Crystal	Space group	Case	Functional	Remark	Result
Ag5MgBeAl5Te12	C2	-	HSEsol	-	density ρ 5.29 g/cm³; decomposition energy (negative if stable) 23 meV per atom
Hf₁₆Ni₃₁CdAl₁₆	I4̄3m, cubic	-	PBEsol	-	V/N 13.8 Å³/atom
HfZr₂Si	P4₂/n, tetragonal	(130) facet	r2SCAN	-	E_vac − EF 3.59 eV
ordered KBaZr₀.₅Ti₀.₅TaO₆	R3̄m, rhombohedral	-	DD-RSH-CAM with spin-orbit coupling	-	calculated minimum direct energy gap less the fundamental gap with the dielectric-dependent range-separated hybrid DD-RSH-CAM 0.00 eV
La₂OTe₂	Ibam, orthorhombic	-	PBEsol	-	bulk modulus B0 64 GPa
ScBr₂	P6₃/mmc, hexagonal	-	r2SCAN+D4	-	E_form -1.78 eV atom⁻¹
AcFeO₃	Pm3̄m, cubic	-	r2SCAN	-	maximum local moment m_max 3.77 μB; magnetization 0.00 T; energy of the lowest non-ferromagnetic order relative to the ferromagnetic state -323 meV per magnetic atom
Cu₃OCl	P2₁3, cubic	-	r2SCAN+rVV10	-	magnetic moment 0.00 μ_B/atom
Rb₂Mg₇Te₈	P4̄m2, tetragonal	-	a learned potential, on slabs that it relaxed and DFT didn't	-	⟨γ⟩_Wulff (MLIP-relaxed slabs, not DFT-relaxed) 0.30 J/m^2; fractional contribution of the dominant facet family to the Wulff surface area, using MLFF-relaxed rather than DFT-relaxed slabs 55 %; equilibrium morphology flatness from MLFF-optimised slabs without DFT re-optimisation 2.55; Wulff shape elongation (MLIP-relaxed slabs, no DFT relaxation) 1; Wulff shape sphericity (MLIP-relaxed slabs, no DFT relaxation) 0.76
SrMg₃Hf₄O₁₂	R3, rhombohedral	-	r2SCAN	-	E_form -3.44 eV atom⁻¹
ordered TiGe₀.₅Si₁.₅	Pmmn, orthorhombic	(001) facet	r2SCAN	-	E_surf 1.44 J/m^2
LiBa₃Cu₂Se₂SF₃	Pmmn, orthorhombic	-	HSE06	-	calculated Eg (direct) 3.00 eV; calculated energy gap including spin-orbit interaction 2.94 eV; density ρ 5.38 g/cm³; decomposition energy (negative if stable) 10 meV per atom
NiRu₃	P6₃/mmc, hexagonal	-	r2SCAN	-	V/N 12.8 Å³/atom
Mo2ZnN	P63/mmc	-	PBEsol	-	density ρ 9.12 g/cm³; decomposition energy (negative if stable) 160 meV per atom; density of states at the Fermi energy 0.39 per eV per atom
SrZrTiO₅	C2/c, monoclinic	-	r2SCAN	-	G 38 GPa; modulus of elasticity in tension 101 GPa
RbSb	P2₁/c, monoclinic	-	r2SCAN+rVV10	-	magnetic moment 0.00 μ_B/atom
LuIn₃O₆	Ia3̄, cubic	-	r2SCAN	-	bulk modulus B0 165 GPa
K3Y3AgMg4GaSe3S9	P3	-	r2SCAN	-	magnetic moment 0.00 μ_B/atom
Ag₂Ni₂AsO₆	C2/m, monoclinic	-	r2SCAN	the magnetic order is undecided	maximum local moment m_max 1.34 μB; magnetization 0.26 T; magnitude of the spin polarisation of the Fermi-level density of states 100 %; energy of the lowest non-ferromagnetic order relative to the ferromagnetic state 0.0 meV per magnetic atom
La₄Rh₂Au	I4̄2d, tetragonal	-	r2SCAN+rVV10	-	G 13 GPa; modulus of elasticity in tension 36 GPa
Ba₈Ca₂V₆O₂₅	P3, trigonal	(101̄2) facet	r2SCAN	-	E_surf 0.68 J/m^2
Co₂ZnGa₄Ge	Cmm2, orthorhombic	-	r2SCAN+rVV10	-	calculated band gap 0.00 eV
Sc2Hf5O13	P1	-	HSE06	-	magnetic moment 0.00 μ_B/atom
RbY21Co14Si14Cl14	P-3	-	r2SCAN+rVV10	-	magnetic moment 0.00 μ_B/atom
Sr₃Fe₂MoO₉	C2/m, monoclinic	-	r2SCAN+U	-	density ρ 5.56 g/cm³; decomposition energy (negative if stable) 1 meV per atom
strontium tungsten oxide	P2₁/c, monoclinic	-	r2SCAN	-	calculated band gap 5.29 eV
ordered In₀.₇₅Ga₀.₂₅Te	P6₃/mmc, hexagonal	-	r2SCAN+rVV10	-	density ρ 5.62 g/cm³; cohesive energy 3.05 eV atom⁻¹
Ca₂YHf₃Sb₆	C2/m, monoclinic	-	r2SCAN	-	bulk modulus B0 68 GPa
W₂Pt₂C	P3̄m1, trigonal	(0001) facet, slab: large	r2SCAN	-	Ead of F using r²SCAN 0.20 eV
Sr₂Ga₂O₅	Ima2, orthorhombic	-	HSE06	-	calculated Eg (direct) 3.43 eV
Ti₁₂Mo₄N₁₅	P4/mmm, tetragonal	-	r2SCAN	-	E_form -1.57 eV atom⁻¹
Cs₂La₄Th₂Ge₅Se₇	P1, triclinic	-	PBEsol	-	calculated Eg (direct) 0.23 eV; calculated energy gap including spin-orbit interaction 0.08 eV